DFT results

[r2SCAN] TaNbMoSi6 (P2): density = 7.05 g/cm³, energy above competing phases = 24 meV/atom, cohesive energy = 5.79 eV/atom, states at Fermi level = 0.28 per eV per atom